Calculated properties

We ran r²SCAN on TlNd₃Te₂ in C2/m, no. 12 (elements: metals) and found that its energy of the cheapest swap of two unlike atoms is 0.16 eV.

When Pt₂Ge₅ in C2/c, no. 15 is calculated with r²SCAN, the energy of the cheapest swap of two unlike atoms is 1.16 eV.

When Cu₃Au₅ in P4/mmm, no. 123 is calculated with r²SCAN, the energy of the cheapest swap of two unlike atoms is 0.32 eV.

When InAlSb2 in P-4m2 is calculated with r2SCAN+rVV10, the energy of the cheapest swap of two unlike atoms is -0.04 eV.

When half-Heusler CaAuBi is calculated with r²SCAN (remark: another defect is cheaper), the energy of the cheapest swap of two unlike atoms is 2.95 eV.

We ran r²SCAN on Er₂MnIr₃ in P6₃/mmc, no. 194 and found that its energy of the cheapest swap of two unlike atoms is 0.64 eV.

When ZrMoN₂ in P6₃/mmc, no. 194 (elements: metals) is calculated with r²SCAN, the energy of the cheapest swap of two unlike atoms is -1.56 eV.

We ran r²SCAN on LaAg₃Au in P2₁/m, no. 11 and found that its energy of the cheapest swap of two unlike atoms is 0.16 eV.

When YMgGe in P-62m (elements: metals) is calculated with DFT-LDA, the energy of the cheapest swap of two unlike atoms is 1.19 eV.

We ran r²SCAN on MnCoSn₄ in I422, no. 97 and found that its energy of the cheapest swap of two unlike atoms is 0.20 eV.

We ran r2SCAN+rVV10 on ordered MgGeAs₁.₅P₀.₅ in C2, no. 5 and found that its energy of the cheapest swap of two unlike atoms is 1.23 eV.

When LiSmO₂ in P2₁/c, no. 14 is calculated with r²SCAN, the energy of the cheapest swap of two unlike atoms is 2.21 eV.

We ran r²SCAN on Cu₂CdSiSeS₃ in Cm, no. 8 and found that its energy of the cheapest swap of two unlike atoms is 0.43 eV.

We ran r²SCAN on NiPdGa in C2/m, no. 12 and found that its energy of the cheapest swap of two unlike atoms is -0.05 eV.

We ran r²SCAN on ScFeGe in P-62m and found that its energy of the cheapest swap of two unlike atoms is 1.87 eV.

We ran r²SCAN on ordered FeGa₀.₂Al₀.₈ in P4/mmm, no. 123 and found that its energy of the cheapest swap of two unlike atoms is -0.09 eV.

We ran r2SCAN+rVV10 on BiIn₃Te₂ in P3m1, no. 156 (elements: metals) and found that its energy of the cheapest swap of two unlike atoms is -0.32 eV.

When CuHg₂InSe₄ in Cm, no. 8 is calculated with r²SCAN, the energy of the cheapest swap of two unlike atoms is -0.15 eV.

When Ca3Mg7Sn4 in C2/m is calculated with r²SCAN, the energy of the cheapest swap of two unlike atoms is 1.19 eV.

We ran r2SCAN+rVV10 on Sm₂InTe in Cmcm, no. 63 and found that its energy of the cheapest swap of two unlike atoms is 0.86 eV.

We ran r²SCAN on Ta₃Co₅ in R3̄m, no. 166 (elements: metals) and found that its energy of the cheapest swap of two unlike atoms is -0.07 eV.

We ran r²SCAN on CsCdP in P4/nmm, no. 129 and found that its energy of the cheapest swap of two unlike atoms is 2.75 eV.

When HfTe₄ in P4/mcc, no. 124 is calculated with r²SCAN, the energy of the cheapest swap of two unlike atoms is 3.44 eV.

We ran r²SCAN on ThCr2Si2-type LaCo₂Si₂ and found that its energy of the cheapest swap of two unlike atoms is 2.46 eV.